DFT results

[r2SCANh] Rb₂NbSCl₅ (space group Cm): calculated least direct gap = 3.01 eV, density = 3.10 g/cm³, energy above competing phases = 13 meV/atom